| formula | system | functional | remark | result |
|---|---|---|---|---|
| amorphous InGaZnO4 quenched at 3 K/ps | O atom (bonded to 1 Ga and 3 Zn at 1.88 to 2.13 Å), defect-free, quenched sample 8 | HSE06 on r2SCAN geometries | such values missed their lab check; a learned potential made the glass | NQCC C_Q for ¹⁷O 2.56 MHz |
| amorphous multicomponent oxide with In, Ga and Zn cations in a mole ratio of 2:1:1 | O atom (bonded to 2 In and 1 Zn at 1.86 to 2.12 Å), defect-free, quenched sample 6 | LAK on r2SCAN geometries | such values missed their lab check; a learned potential made the glass | NQCC C_Q for ¹⁷O 2.79 MHz |
| amorphous In-Ga-Zn oxide (In:Ga:Zn = 4:2:3) | O atom (of a hydroxyl; neighbours Zn at 2.01 Å (which has 4 O), Zn at 2.05 Å (5 O), In at 2.25 Å (4 O); H at 0.978 Å; 0.98 Å from the defect) at interstitial H (charge -1; as a hydroxyl; nearest metals Zn at 2.3 Å, Ga at 2.5 Å, Zn at 2.6 Å, In at 2.8 Å and Zn at 2.9 Å) | LAK on r2SCAN geometries | such values missed their lab check; a learned potential made the glass; it may ionize in a larger cell; metals trap two of the electrons, and in HSE06 such forms are almost never as stable as charge +1; includes a lasting rearrangement of the glass | NQCC C_Q for ¹⁷O -5.44 MHz; quadrupole asymmetry parameter η 0.26 |
| a-In-Zn-O (cation ratio In:Zn = 1:1) | O atom (bonded to 3 In at 2.07 to 2.15 Å), defect-free, quenched sample 3 | HSE06 on r2SCAN geometries | such values missed their lab check; a learned potential made the glass | NQCC C_Q for ¹⁷O 2.91 MHz |
| a-In-Ga-O (cation ratio In:Ga = 3:1) | O atom (bonded to 3 In and 1 Ga; to 4 In without the defect; 1.76 Å from the defect) at an O vacancy (charge +2; the missing O was bonded to 3 In and 1 Ga; nearest metals Ga at 1.9 Å, In at 2.3 Å, In at 2.5 Å, In at 2.5 Å and In at 3.4 Å) | r2SCAN | such values missed their lab check; a learned potential made the glass; includes a lasting rearrangement of the glass | NQCC C_Q for ¹⁷O 1.53 MHz; quadrupole asymmetry parameter η 0.56 |
| amorphous multicomponent oxide with In, Ga and Zn cations in a mole ratio of 2:1:2 | O atom (bonded to 2 Ga and 1 Zn at 1.81 to 2.01 Å), defect-free, quenched sample 1 | LAK on r2SCAN geometries | such values missed their lab check; a learned potential made the glass | NQCC C_Q for ¹⁷O -4.51 MHz |
| amorphous multicomponent oxide with In, Ga and Zn cations in a mole ratio of 2:2:1 | O atom (bonded to 2 In, 1 Ga and 1 Zn at 1.84 to 2.60 Å), defect-free, quenched sample 3 | LAK on r2SCAN geometries | such values missed their lab check; a learned potential made the glass | NQCC C_Q for ¹⁷O -3.78 MHz |